Simulation summary

At the PBE level, Al$_3$InSb$_4$ (P$\bar{4}$3m, #215) (remark: doubtful) shows an average electronic part of the relative permittivity of 13.79 and a mean long-wavelength refractive index of 3.714.